Crystal & Symmetry & Case & Method & Remark & Result \\
\hline
rearranged amorphous Si$_3$N$_4$ with NH$_2$ and NH groups & - & one impact of a neutral 35 eV Ar atom, incident along the normal, aimed at a point 0.1 Å from the highest Si atom, on a line that passes 0.60 Å from H 0.7 Å above the top and 0.66 Å from N at the top, slab at 0 K, at the moment of the greatest force on the projectile & RPBE on r2SCAN geometries & not checked against measurements; one trajectory, not a mean; a learned potential made the glass & potential energy (relative to the slab at rest and the projectile far away) 10.24 eV \\
amorphous In-Ga-Zn-O (In:Ga:Zn = 3:1:2) & - & O atom (bonded to 3 In and 1 Zn; 2.72 Å from the defect) at interstitial H (charge -1; as H on metal; nearest metals In at 1.9 Å, In at 2.0 Å, Zn at 2.3 Å, Zn at 2.8 Å and In at 3.2 Å) & DFT (r2SCAN) & not checked against measurements; a learned potential made the glass; usually not the lowest form at this charge; without the cell's charged background, about 0.2 eV higher per unit of positive charge; with the core hole its sign may differ & initial-state O 1s binding-energy shift (relative to its element's mean in the defect-free film) -0.47 eV; initial-state O 1s binding-energy shift (relative to the same atom without the defect) -0.27 eV \\
bixbyite In2O3 & Ia-3 & N on O's site next to Ti on In's site, charge +3, C1 symmetry, local vibrational mode: the 2nd highest of 2 found about its light atoms, mainly a stretch of Ti-N & DFT (r2SCAN) & may lie within the host's longitudinal optical band & share of the mode's kinetic energy (on the defect's N) 0.18; share of the mode's kinetic energy (on a Ti 1.98 Å from the defect's N) 0.13 \\
diamond cubic Si & Fd-3m & Ge on Si's site next to interstitial N, net spin 1 μB at charge 0 and 0 μB at charge -1, in a metastable form at charge -1 & HISS & - & mass-weighted displacement ΔQ between the charge states (0/-1) 2.60 amu^½ Å; largest displacement of an atom between the charge states (0/-1) 0.31 Å \\